[r2SCAN+rVV10//rev-vdW-DF2] D022 niobium trialuminide: energy of formation = -0.5 eV/atom